First-principles data

CaAu4Al2 (No. 139) by DFT (r2SCAN) => imaginary part of the interband dielectric function at 3 eV 10, imaginary part of the interband dielectric function at 5 eV 5.2
CrNi6Al (No. 123) by DFT (r2SCAN) => imaginary part of the interband dielectric function at 0.5 eV 49, imaginary part of the interband dielectric function at 0.75 eV 53, imaginary part of the interband dielectric function at 1 eV 58, imaginary part of the interband dielectric function at 1.25 eV 56, imaginary part of the interband dielectric function at 1.5 eV 46, imaginary part of the interband dielectric function at 2 eV 33
Ca4ScPd5 (No. 123) by DFT (r2SCAN) => imaginary part of the interband dielectric function at 0.5 eV 51, imaginary part of the interband dielectric function at 0.75 eV 56, imaginary part of the interband dielectric function at 1 eV 46, imaginary part of the interband dielectric function at 1.25 eV 29, imaginary part of the interband dielectric function at 1.5 eV 14, imaginary part of the interband dielectric function at 2 eV 7.5
TiV2 (No. 194) by DFT (r2SCAN) => imaginary part of the interband dielectric function at 3 eV 21, imaginary part of the interband dielectric function at 5 eV 7.9
CsPdS (No. 12) by r2SCAN+rVV10 => imaginary part of the interband dielectric function at 0.5 eV 0.11, imaginary part of the interband dielectric function at 0.75 eV 0.06, imaginary part of the interband dielectric function at 1 eV 1.3, imaginary part of the interband dielectric function at 1.25 eV 1.0, imaginary part of the interband dielectric function at 1.5 eV 0.50, imaginary part of the interband dielectric function at 2 eV 0.41
Y2AuZn16 (R3m) by DFT (r2SCAN) => imaginary part of the interband dielectric function at 0.5 eV 129, imaginary part of the interband dielectric function at 0.75 eV 65, imaginary part of the interband dielectric function at 1 eV 41, imaginary part of the interband dielectric function at 1.25 eV 30, imaginary part of the interband dielectric function at 1.5 eV 27, imaginary part of the interband dielectric function at 2 eV 23
Pt4Cu3Ga (No. 139) by DFT (r2SCAN) => imaginary part of the interband dielectric function at 0.5 eV 81, imaginary part of the interband dielectric function at 0.75 eV 42, imaginary part of the interband dielectric function at 1 eV 30, imaginary part of the interband dielectric function at 1.25 eV 22, imaginary part of the interband dielectric function at 1.5 eV 17, imaginary part of the interband dielectric function at 2 eV 18
VAgAl (P4/nmm) by DFT (r2SCAN) => imaginary part of the interband dielectric function at 3 eV 17, imaginary part of the interband dielectric function at 5 eV 11
PdPtCuGa (No. 216) by DFT (r2SCAN) => imaginary part of the interband dielectric function at 3 eV 8.3, imaginary part of the interband dielectric function at 5 eV 6.6
LaZnSi (No. 47) by DFT (r2SCAN) => imaginary part of the interband dielectric function at 0.5 eV 35, imaginary part of the interband dielectric function at 0.75 eV 15, imaginary part of the interband dielectric function at 1 eV 14, imaginary part of the interband dielectric function at 1.25 eV 18, imaginary part of the interband dielectric function at 1.5 eV 24, imaginary part of the interband dielectric function at 2 eV 16
BiCoSe2 (R-3m) by DFT (r2SCAN) => imaginary part of the interband dielectric function at 3 eV 12, imaginary part of the interband dielectric function at 5 eV 4.6
LiBeB14 (No. 74) by DFT (r2SCAN) => imaginary part of the interband dielectric function at 3 eV 1.7, imaginary part of the interband dielectric function at 5 eV 7.4
Y3Pd2Ge4 (No. 12) by DFT (r2SCAN) => imaginary part of the interband dielectric function at 0.5 eV 48, imaginary part of the interband dielectric function at 0.75 eV 31, imaginary part of the interband dielectric function at 1 eV 26, imaginary part of the interband dielectric function at 1.25 eV 21, imaginary part of the interband dielectric function at 1.5 eV 18, imaginary part of the interband dielectric function at 2 eV 17
Sc3Zn4Ga4 (Immm) by DFT (r2SCAN) => imaginary part of the interband dielectric function at 0.5 eV 55, imaginary part of the interband dielectric function at 0.75 eV 32, imaginary part of the interband dielectric function at 1 eV 27, imaginary part of the interband dielectric function at 1.25 eV 23, imaginary part of the interband dielectric function at 1.5 eV 21, imaginary part of the interband dielectric function at 2 eV 20
TiTaCr (No. 74) by DFT (r2SCAN) => imaginary part of the interband dielectric function at 0.5 eV 80, imaginary part of the interband dielectric function at 0.75 eV 43, imaginary part of the interband dielectric function at 1 eV 37, imaginary part of the interband dielectric function at 1.25 eV 37, imaginary part of the interband dielectric function at 1.5 eV 41, imaginary part of the interband dielectric function at 2 eV 29
NdCuGe2 (No. 63) by DFT (r2SCAN) => imaginary part of the interband dielectric function at 3 eV 14, imaginary part of the interband dielectric function at 5 eV 9.0
V3C2P (No. 194) by DFT (r2SCAN) => imaginary part of the interband dielectric function at 3 eV 16, imaginary part of the interband dielectric function at 5 eV 14
Co2NiRh (No. 119) by DFT (r2SCAN) => imaginary part of the interband dielectric function at 0.5 eV 79, imaginary part of the interband dielectric function at 0.75 eV 49, imaginary part of the interband dielectric function at 1 eV 38, imaginary part of the interband dielectric function at 1.25 eV 36, imaginary part of the interband dielectric function at 1.5 eV 32, imaginary part of the interband dielectric function at 2 eV 28
LaRh3Ge2 (No. 191) by DFT (r2SCAN) => imaginary part of the interband dielectric function at 3 eV 12, imaginary part of the interband dielectric function at 5 eV 8.0
La3RhIrPdSn3 (No. 174) by DFT (r2SCAN) => imaginary part of the interband dielectric function at 0.5 eV 32, imaginary part of the interband dielectric function at 0.75 eV 16, imaginary part of the interband dielectric function at 1 eV 14, imaginary part of the interband dielectric function at 1.25 eV 21, imaginary part of the interband dielectric function at 1.5 eV 25, imaginary part of the interband dielectric function at 2 eV 23
ScMnZn4 (F-43m) by DFT (r2SCAN) => imaginary part of the interband dielectric function at 3 eV 12, imaginary part of the interband dielectric function at 5 eV 11
CaNi4Cu (No. 216) by DFT (r2SCAN) => imaginary part of the interband dielectric function at 3 eV 9.6, imaginary part of the interband dielectric function at 5 eV 5.3
Y2Pd3GaGe4 (No. 115) by DFT (r2SCAN) => imaginary part of the interband dielectric function at 3 eV 15, imaginary part of the interband dielectric function at 5 eV 8.2
YPdZnGe2 (I-4m2) by DFT (r2SCAN) => imaginary part of the interband dielectric function at 0.5 eV 1.4, imaginary part of the interband dielectric function at 0.75 eV 10, imaginary part of the interband dielectric function at 1 eV 46, imaginary part of the interband dielectric function at 1.25 eV 36, imaginary part of the interband dielectric function at 1.5 eV 28, imaginary part of the interband dielectric function at 2 eV 17